formula & symmetry & system & measured & functional & result \\
\hline
ordered Sn$_{0.75}$Ge$_{0.25}$O & No. 8 & -1% [001] uniaxial strain & - & HSE06@PBE & calculated direct band gap 2.240 eV \\
LuRe6Sn6 & P6/mmm & -1.2% biaxial strain in the (0001) plane & - & DFT-PBEsol & cell volume per atom 18.2 A^3/atom \\
B6N5Sb & R32 & - & - & DFT (LDA) & reciprocal of the direction-averaged inverse hole effective mass 0.330 m_0 \\
wurtzite AlAs & P63mc & +4.5% shear strain between [0001] and [11-20] & unstrained AlAs (zincblende, F-43m): smallest direct gap 3.0 eV & HSE06@PBE & calculated direct band gap 2.418 eV \\